crystal, symmetry, theory, interband ε2 (0.5 eV), interband ε2 (0.75 eV), interband ε2 (1 eV), interband ε2 (1.25 eV), interband ε2 (1.5 eV), interband ε2 (2 eV)
cubic YRh₄Ag, #216, r2SCAN meta-GGA, 82, 74, 74, 62, 27, 17